DFT results

Q: What does GGA-PBEsol give for Sn4SiC3 (space group P3m1)?
A: The density of electronic states g(E) within roughly 0.2 eV on either side of the Fermi level is 0.326 states/eV per atom.

Q: What does r2SCAN meta-GGA give for Mn6IrNi (space group P-6m2) (on the lattice of Mn6IrPt)?
A: The density of electronic states g(E) within roughly 0.2 eV on either side of the Fermi level is 0.786 states/eV per atom.

Q: What does GGA-PBE give for RuNiGeSi (space group P21/m) (+4.5% biaxial strain in the (010) plane)?
A: The density of electronic states g(E) within roughly 0.2 eV on either side of the Fermi level is 0.455 states/eV per atom, the strain energy per atom is 48.12 meV atom⁻¹ and the direction-averaged in-plane stress σ_ip (positive for tension) is 11.97 GPa.

Task: estimate the GGA-PBEsol result for a sheet of TaSe2.
Answer: density of electronic states g(E) within roughly 0.2 eV on either side of the Fermi level 0.611 states/eV per atom

Q: What does GGA-PBEsol give for CoV2 (space group Fm-3m)?
A: The density of electronic states g(E) within roughly 0.2 eV on either side of the Fermi level is 1.738 states/eV per atom and the mean magnitude of the group velocity on the Fermi surface is 2.303 10⁵ m/s.

Task: estimate the LAK result for Nb2CSi (space group Pmmn) (on the lattice of Hf2CSi).
Answer: density of electronic states g(E) within roughly 0.2 eV on either side of the Fermi level 0.477 states/eV per atom

Q: What does r2SCAN meta-GGA give for Ag2CuSn (space group Pmn21) (-0.5% biaxial strain in the (001) plane)?
A: The density of electronic states g(E) within roughly 0.2 eV on either side of the Fermi level is 0.258 states/eV per atom, the strain energy per atom is 0.335 meV atom⁻¹ and the direction-averaged in-plane stress σ_ip (positive for tension) is -0.559 GPa.

Q: What does DFT-LDA give for Ti3Co3Ge2Si (space group P-6) (+2% biaxial strain in the (0001) plane)?
A: The density of electronic states g(E) within roughly 0.2 eV on either side of the Fermi level is 0.933 states/eV per atom.

Task: estimate the GGA-PBE result for NbW (space group R-3m).
Answer: density of electronic states g(E) within roughly 0.2 eV on either side of the Fermi level 1.156 states/eV per atom and energy per atom referenced to the P21/m structure 461.1 meV atom⁻¹

Task: estimate the GGA-PBEsol result for Pd3Au3Sn2 (space group Pmm2) (on the lattice of Pd3Cu3Sn2).
Answer: density of electronic states g(E) within roughly 0.2 eV on either side of the Fermi level 0.325 states/eV per atom

Task: estimate the GGA-PBE result for TaWTi2Si4 (space group Pmm2) (+1% biaxial strain in the (100) plane).
Answer: density of electronic states g(E) within roughly 0.2 eV on either side of the Fermi level 0.479 states/eV per atom

Task: estimate the rSCAN result for Li2AuAgZn2 (space group P-6m2).
Answer: density of electronic states g(E) within roughly 0.2 eV on either side of the Fermi level 0.311 states/eV per atom

Q: What does DFT-LDA give for Sb (space group Pm-3m) (remark: doubtful)?
A: The density of electronic states g(E) within roughly 0.2 eV on either side of the Fermi level is 0.471 states/eV per atom.

Q: What does GGA-PBE give for Si2Sb2O (space group I4/mmm) (on the lattice of Si2As2O)?
A: The density of electronic states g(E) within roughly 0.2 eV on either side of the Fermi level is 0.262 states/eV per atom.

Task: estimate the WC result for CoNi3B2 (space group Fmm2) (-2% uniaxial strain along [001]).
Answer: density of electronic states g(E) within roughly 0.2 eV on either side of the Fermi level 0.682 states/eV per atom, spin polarization ratio near the Fermi energy -14.71 % and maximum site-projected spin moment 0.610 μB

Q: What does DFT-LDA give for hcp Ag?
A: The density of electronic states g(E) within roughly 0.2 eV on either side of the Fermi level is 0.280 states/eV per atom and the mean magnitude of the group velocity on the Fermi surface is 13.40 10⁵ m/s.

Task: estimate the r2SCAN meta-GGA result for W3Ta3PtAg (space group Pmmm).
Answer: density of electronic states g(E) within roughly 0.2 eV on either side of the Fermi level 0.733 states/eV per atom

Task: estimate the r²SCAN+rVV10 result for AlNbAs2I2 (space group P2/m).
Answer: density of electronic states g(E) within roughly 0.2 eV on either side of the Fermi level 0.538 states/eV per atom

Q: What does GGA-PBE give for Mn3ZnN (space group Pm-3m) (-1% biaxial strain in the (001) plane)?
A: The density of electronic states g(E) within roughly 0.2 eV on either side of the Fermi level is 0.762 states/eV per atom, the spin polarization ratio near the Fermi energy is -16.72 % and the maximum site-projected spin moment is 1.348 μB.
When unstrained Mn3ZnN (cubic, Pm-3m) is measured, the ordered moment is 0.617 μB (for Mn, 4.2 K, Mn I site).

Q: What does GGA-PBE give for Na2Hg (space group I4/mcm)?
A: The density of electronic states g(E) within roughly 0.2 eV on either side of the Fermi level is 0.441 states/eV per atom.

Task: estimate the GGA-PBEsol result for W3Ru (space group P2/m).
Answer: density of electronic states g(E) within roughly 0.2 eV on either side of the Fermi level 0.868 states/eV per atom and mean magnitude of the group velocity on the Fermi surface 4.453 10⁵ m/s

Q: What does GGA-PBEsol give for corundum-type Ti2O3 (space group R-3c) (-0.5% biaxial strain in the (10-10) plane) (remark: doubtful)?
A: The density of electronic states g(E) within roughly 0.2 eV on either side of the Fermi level is 0.395 states/eV per atom.

Q: What does GGA-PBE give for C15 CaAl2?
A: The density of electronic states g(E) within roughly 0.2 eV on either side of the Fermi level is 0.474 states/eV per atom.

Q: What does optB88-vdW give for TaWSe4 (space group P-6m2)?
A: The density of electronic states g(E) within roughly 0.2 eV on either side of the Fermi level is 0.444 states/eV per atom.